DFT results

At the HSE06 on r2SCAN geometries level, an O atom (bonded to 2 In, 1 Ga and 1 Zn at 1.81 to 2.37 Å) in underdense amorphous InGaZnO₄ of density 5.53 g/cm³ (defect-free, quenched sample 8) (remark: such values missed their lab check; a learned potential made the glass) shows a quadrupole coupling C_Q of ¹⁷O of 2.88 MHz.